{"formula": "YLaGe3 (001)", "sg": "Cmcm, no. 63", "case": "t_film = 6.0 Å", "xc": "PET-MAD-S 1.6 (machine-learned potential)", "γ_surf [J m⁻²]": 0.99}
{"formula": "HfSeH2", "sg": "R-3m", "case": "sheet, 2 layers", "xc": "HSE06+D3", "energy of cleavage [J m⁻²]": 0.31}
{"formula": "SnSb2Te4", "sg": "R-3m", "case": "Pt substituting for Sn, 1 in 4", "xc": "GGA-PBEsol", "remark": "doubtful: it includes the strain energy of another functional's geometry", "substitution energy E_sub [eV]": 0.95}
{"formula": "SnPbGe4Si10", "sg": "Amm2", "xc": "mBJ", "m_h* (harmonic average over directions) [m_0]": 0.196, "median energy of optical transitions [eV]": 3.949}
{"formula": "Y8MgS4", "sg": "C2/m, no. 12", "case": "neutral magnesium-on-yttrium antisite (site 1 of 2), 26-atom supercell, elemental reference states", "xc": "r²SCAN+D3(BJ)", "defect formation enthalpy ΔH_f [eV]": 1.50}
{"formula": "NbTaCN", "sg": "P3m1, no. 156", "xc": "GGA-PBEsol", "elastic Debye temperature θ_D [K]": 615.8}
{"formula": "Ti5HfN5", "sg": "C2/m, no. 12", "case": "zirconium substitutional on titanium (site 1 of 3), 10% Zr substitution", "xc": "HSE", "electronic density of states near the Fermi level (within about 0.4 eV) [states/eV per atom]": 0.358}
{"formula": "Ga2CoIr", "sg": "P4/mmm, no. 123", "xc": "OFR2", "remark": "doubtful: it includes the strain energy of another functional's geometry", "E_form [eV per atom]": -0.34}